Formula, Symmetry, System, Method, Theoretical electronic gap between occupied and empty levels [eV]
Al₂GaIn₃N₆, P3m1, "substitutional As impurity at the N site (site 4 of 6), site fraction 1/18", DFT-PBEsol, 0.000